Calculated properties

Task: estimate the HISS result for the (001) surface of α-NaVO3 [C2/c] (11.1 Å film).
Answer: ionization energy 8.79 eV

Q: What does HSE06 give for the neutral At vacancy (V_At) (next to 3 K and 3 Rb) in At3 K1 Rb2 [No. 164] (24-atom cell)?
A: The calculated widest gap near the Fermi level is 3.187 eV and the calculated gap between filled and empty levels is 0.000 eV.

Q: What does HSE06 give for Sc2AsSe [P63/mmc]?
A: The density of states within about 0.4 eV of the Fermi level is 0.363 states/eV per atom, the shear modulus (Hill average) is 60.83 GPa, the Young's modulus (Hill average) is 149.2 GPa, the elastic constant C11 is 157.7 GPa, the elastic constant C12 is 49.78 GPa and the elastic constant C13 is 58.04 GPa.

Q: What does PBEsol give for Gd3CuO6 [P-1] (remark: without LO-TO splitting)?
A: The highest zone-center phonon frequency is 625 cm-1.

Q: What does BEEF-vdW give for orthorhombic NiGe [No. 62]?
A: The density of states within about 0.2 eV of the Fermi level is 0.297 states/eV per atom.

Q: What does HSE06 give for ordered Sc₄Al₀.₅In₀.₅SeS₂ [No. 12]?
A: The calculated band gap is 0.00 eV.

Task: estimate the PET-MAD-S 1.6 (machine-learned potential) result for ordered BaScAuTe₁.₅Se₁.₅ [No. 6].
Answer: shear modulus (Hill average) 21.74 GPa, Young's modulus (Hill average) 55.93 GPa, highest zone-centre vibration of the computed cell 243.1 cm⁻¹, energy of mixing from BaScAuTe3 and BaScAuSe3 in the P21/m structure 50.78 meV/atom, Poisson's ratio (Hill average) 0.286 and longitudinal speed of sound in a polycrystal 3.334 km/s

Q: What does PBEsol give for a (100)-oriented Ca1 Cu1 Ga2 Pt1 surface [No. 119] (6.2 Å film)?
A: The density of states within about 0.2 eV of the Fermi level is 0.472 states/eV per atom.

Q: What does optB88-vdW give for a sheet of Hf3 Pt1 S8 [No. 10] (2 layers)?
A: The hole mass (harmonic mean over directions) is 0.524 m_e.

Q: What does PBEsol give for Fe15 Ni1 [No. 221]?
A: The density of states within about 0.4 eV of the Fermi level is 1.000 states/eV per atom, the spin polarisation near the Fermi level is 13.83 % and the largest spin moment on one atom is 2.319 μB.

Q: What does r2SCAN0+SOC give for double perovskite La₂ZnPtO₆?
A: The calculated widest gap near the Fermi level is 4.440 eV and the calculated gap between filled and empty levels is 4.440 eV.

Q: What does PBEsol give for a (010) film of Al1 O3 Sc1 (about 8 Å thick (on the ordered crystal's own axes), with Ga for the outermost Sc)?
A: The ionization energy is 6.41 eV.

Q: What does GAM give for Ni substituting for Al (site 2 of 7) in MoAl4 [Cm] (1 in 24)?
A: The density of states within about 0.4 eV of the Fermi level is 0.485 states/eV per atom.

Q: What does WC give for LaAlS3 [R-3c] (remark: doubtful: the cell is unstable against strain in DFT)?
A: The bulk modulus is 88 GPa.

Q: What does r2SCAN give for the neutral Al vacancy (V_Al) (12-fold site) in Al6 Ba1 Pt4 [No. 187] (33-atom cell)?
A: The mean outward shift of the defect site's first shell of neighbours is -0.005 Å and the largest shift of a host atom is 0.178 Å.

Q: What does r2SCAN give for Ca3 Pt1 Zn8 [No. 166]?
A: The lattice constant a is 5.384 Å and the lattice constant c is 25.80 Å.

Q: What does SevenNet-l3i5 (machine-learned potential) give for the (11-20) surface of BaSrPtGe [R3m] (6.6 Å film)?
A: The surface energy is 0.46 J/m2.

Q: What does HSE06 give for a neutral Rh-on-Sc antisite (14-fold site) in Sc6RhTe2 [P31m] (27-atom cell)?
A: The density of states within about 0.4 eV of the Fermi level is 0.625 states/eV per atom.

Task: estimate the EAM (force field) result for Cu2 Pd3 [No. 139].
Answer: elastic constant C44 72.90 GPa, Poisson's ratio (Hill average) 0.371, longitudinal speed of sound in a polycrystal 4.492 km/s, transverse speed of sound in a polycrystal 2.034 km/s and elastic Debye temperature 285.2 K

Task: estimate the HSE06 result for Ge substituting for Al in Mg6ZnAl [P-6m2] (1 in 6) (remark: doubtful: it includes the strain energy of another functional's geometry).
Answer: substitution energy -0.27 eV

Q: What does MGGAC give for VGeO4 [I41md] (remark: doubtful)?
A: The mean electron effective mass is 2.73 m_e.

Task: estimate the r2SCAN+D3(BJ)-ATM result for the (110) surface of KTaO3 [C2/c] (7.8 Å film) (remark: doubtful: it includes the strain energy of another functional's geometry).
Answer: surface energy 0.60 J/m2

Q: What does r2SCAN+rVV10 give for GeBiTe3 [P21/m]?
A: The lattice constant a is 7.208 Å, the lattice constant b is 4.197 Å, the lattice constant c is 10.42 Å, the density is 7.093 g/cm³, the mean distance to the nearest neighbour is 2.879 Å and the β of the conventional cell is 99.28 °.

Q: What does PBEsol give for a (10-10) film of Ca6PdBi2 (about 7 Å thick (on the ordered crystal's own axes), with Y for the outermost Ca)?
A: The work function is 3.21 eV.